Simulation summary

AgBa2CoN (#123) by vdW-DF2 -> electronic DOS in a window of about ±0.4 eV centered on the Fermi energy 0.526 states/eV per atom